Calculated properties

## H-terminated Ge(100)-(2×1) (one H per dimer atom), etch step (*Ge)2(*GeH)Ge(CH3) + H2O(g) → (*Ge)2Ge(CH3)(OH) + *GeH2 (H2O breaking the Ge-Ge dimer bond), 1.28 nm² cell
transition-state theory on rev-vdW-DF2//r²SCAN+rVV10 results
remark: r2SCAN+rVV10 missed its lab check on barriers
log10 of the rate of crossing the barrier in s⁻¹ (from the gas at 1 Torr, per free site, 25 °C): -15.6
log10 of the rate of crossing the barrier in s⁻¹ (from the gas at 1 Torr, per free site, 250 °C): -7.8
log10 of the rate of crossing the barrier in s⁻¹ (from the gas at 1 Torr, per free site, 600 °C): -3.6
log10 of the rate constant of crossing the barrier in s⁻¹ (from the adsorbed state, 25 °C): -9.5
log10 of the rate constant of crossing the barrier in s⁻¹ (from the adsorbed state, 250 °C): -0.7

## hydroxylated α-cristobalite SiO₂(101) (single silanols, 4.9 OH/nm²), reaction O-WF4(OH)* + H2O → O-WF3(OH)2* + HF (co-reactant's ligand exchange; following O-H* + WF6 → O-WF5* + HF and then O-WF5* + H2O → O-WF4(OH)* + HF; the grafted W is bonded to one O of the surface), 1.63 nm² cell
transition-state theory on RPBE//r²SCAN+rVV10 results
remark: r2SCAN+rVV10 missed its lab check on barriers
log10 of the rate of crossing the barrier in s⁻¹ (from the gas at 1 Torr, per free site, 100 °C): -11.3
log10 of the rate of crossing the barrier in s⁻¹ (from the gas at 1 Torr, per free site, 200 °C): -8.6
log10 of the rate of crossing the barrier in s⁻¹ (from the gas at 1 Torr, per free site, 300 °C): -6.9
log10 of the rate of crossing the barrier in s⁻¹ (from the gas at 1 Torr, per free site, 400 °C): -5.7
log10 of the rate constant of crossing the barrier in s⁻¹ (from the adsorbed state, 100 °C): -4.8
log10 of the rate constant of crossing the barrier in s⁻¹ (from the adsorbed state, 200 °C): -1.1

## NH₂/NH-terminated β-Si₃N₄(0001) (6.0 NH₂/nm², 6.0 NH/nm²), etch step (*N)2(*NH)Sn(NH2) + HF(g) → (*N)2(*NH)SnF + NH3(g) (HF replacing NH2; Sn in place of the reacting Si atom), 1.50 nm² cell
transition-state theory on HSE06-D3(BJ)//r²SCAN+rVV10 with a CCSD(T) cluster correction results
remark: r2SCAN+rVV10 missed its lab check on barriers
log10 of the rate of crossing the barrier in s⁻¹ (from the gas at 1 Torr, per free site, 600 °C): 4.0
log10 of the rate constant of crossing the barrier in s⁻¹ (from the adsorbed state, 25 °C): 6.0
log10 of the rate constant of crossing the barrier in s⁻¹ (from the adsorbed state, 250 °C): 8.8
log10 of the rate constant of crossing the barrier in s⁻¹ (from the adsorbed state, 600 °C): 10.3